Calculated properties

Compound  Space group  Functional  per-atom electron population of the occupied C(2p) states  Occupied C 2p band center relative to the valence band maximum [eV]  per-atom electron population of the occupied O(2p) states  Occupied O 2p band center relative to the valence band maximum [eV]  per-atom electron population of the occupied F(2p) states  Occupied F 2p band center relative to the valence band maximum [eV]
K$_{2}$Pb$_{3}$(CO$_{3}$)$_{3}$F$_{2}$  P6$_{3}$/mmc  r2SCAN+rVV10  1.4  -5.98  4.8  -3.24  5.6  -3.41